Formula & System & Theory & Remark & ⁶⁷Zn quadrupole coupling constant (C_Q) [MHz] & EFG asymmetry parameter η \\
\hline
amorphous InGaZnO4 & Zn atom (bonded to 5 O; to 4 O without the defect; 3.89 Å from the defect) at an O vacancy (charge +2; the missing O was bonded to 2 Ga and 1 Zn; nearest metals Zn at 1.9 Å, Ga at 2.1 Å, Ga at 2.7 Å, In at 3.6 Å and Ga at 3.8 Å) & r2SCAN & such values missed their lab check; a learned potential made the glass; includes a lasting rearrangement of the glass; the sign means little, as η is near 1 & 12.8 & 0.96 \\